Simulation summary

the surface reaction RuCl(CO)₃(ads) + AlH₃Cl(ads) → RuHCl(CO)₃(ads) + AlH₂Cl(ads) on Ru(0001) was studied in RPBE//rev-vdW-DF2 (remark: only an estimate, as no saddle converged), where its activation barrier from the separately adsorbed reactants equals 0.96 eV.
polar orthorhombic (Pca21) ZrO2 with Al on 6.25% of the cation sites and W on 3.12% of the cation sites (stress-free, one quasi-random Zr29Al2WO64 cell) was studied in DFT-r2SCAN, where its mean static permittivity (at fixed strain) equals 29.6, its static permittivity along the long axis a (at fixed strain) equals 20.8, its static permittivity along b (at fixed strain) equals 31.3 and its static permittivity along the polar axis c (at fixed strain) equals 36.8.
Within scalar-relativistic r2SCAN, a two-atom system of uncharged Sc and Te in free space (lowest state found, V(r)/(Z_1Z_2e²/4πε_0r)) (remark: not checked against measurements) is found to have a screening function (0.6 Å apart) of 0.0400, a screening function (0.7 Å apart) of 0.0275, a screening function (0.8 Å apart) of 0.0198, a screening function (0.9 Å apart) of 0.0148, a screening function (1 Å apart) of 0.0112 and a screening function (1.1 Å apart) of 0.00835.
Ca_Zn at the inversion domain boundary with the IDB* structure on the (101̄0) plane in zinc monoxide (ZnO) (P6₃mc, no. 186) (charge state 0) was studied in DFT-r2SCAN (remark: not checked against measurements), where its segregation energy (on the site nearest the fault plane, negative if bound) equals -0.092 eV.
dissociative electron attachment to gas-phase C₂F₅CH=CH₂ forming CF₃CFCHCH₂⁻ + F (parent molecule: 3,3,4,4,4-pentafluoro-1-butene) was studied in PBE0-D3(BJ)//ωB97X-D3(BJ) (remark: not checked against measurements), where its thermochemical threshold energy at 0 K equals 2.80 eV.
Within ωB97M-V//ωB97X-D3(BJ), gaseous TiMeF2 (name: difluoro(methyl)titanium) (remark: not checked against measurements) is found to have a vertical ionization energy of 8.87 eV, an adiabatic ionization energy of 8.43 eV and a vertical electron affinity of 0.66 eV.
An O atom (bonded to 1 In and 2 Zn; to 1 In and 3 Zn without the defect; 3.40 Å from the defect) at interstitial H (charge -1; as a hydroxyl; nearest metals Zn at 2.5 Å, Zn at 2.6 Å, In at 2.7 Å, In at 2.9 Å and Zn at 2.9 Å) in amorphous In-Ga-Zn oxide (In:Ga:Zn = 2:1:3) was studied in HSE06 on r2SCAN geometries (remark: such values missed their lab check; a learned potential made the glass; it may ionize in a larger cell; metals trap two of the electrons, and in HSE06 such forms are almost never as stable as charge +1), where its quadrupole coupling C_Q of ¹⁷O equals 3.35 MHz.
Within transition-state theory on optB88-vdW//r2SCAN+rVV10, the reaction Hacac → acac* + H* (by O-H scission; Hacac = acetylacetone (enol)) on clean Cu(111) surface (in-plane cell area 0.88 nm², pressure of the gas 10 Pa) (remark: r2SCAN+rVV10 missed its lab check on sticking probabilities) is found to have a Arrhenius activation energy of the reaction from the adsorbed state (250 °C) of 0.93 eV, a log10 of the rate constant of the reaction from the adsorbed state in s⁻¹ (250 °C) of 3.8, a log10 of the reverse rate constant in s⁻¹ (250 °C) of 5.0 and a log10 of the reaction probability per collision (250 °C) of -6.9.